{"formula": "a-Ga-Zn-O (cation ratio Ga:Zn = 1:1)", "case": "Ga atom (bonded to 4 O at 1.84 to 1.98 Å), undefected host, quenched structure no. 2", "xc": "HSE06 on r²SCAN geometries", "remark": "such values missed their lab check; a learned potential made the glass", "gallium-71 quadrupolar coupling C_Q [MHz]": 25.4}
{"formula": "O vacancy decorated with 2 F atoms near the amorphous Al2O3/amorphous In3GaZn2O8 interface", "case": "within non-crystalline Al2O3, 0.4 Å from interface no. 1", "xc": "DFT-r2SCAN", "remark": "one site in one model; a lower structure may be missing; not checked against measurements", "E_b relative to 2 free F atoms (positive if bound), E_F at the VBM of a-In3GaZn2O8 [eV]": 5.85, "E_B (positive = exothermic binding) from 2 atomic F, midgap E_F in a-In3GaZn2O8 [eV]": 7.03, "energy required to remove 2 F as free atoms, with E_F at the CBM of amorphous In3GaZn2O8 [eV]": 8.21}